DFT results

Li4SrCaNb4O14 [Amm2] | GGA-PBEsol | mean bond length at the Ca site for 12-fold coordination 2.730 Å
MnTiCaSrO$_{6}$ [No. 47] | GGA-PBEsol | mean bond length at the Ca site for 12-fold coordination 2.682 Å
SrCaVTaO6 [Pmmm] | GGA-PBE | mean bond length at the Ca site for 12-fold coordination 2.800 Å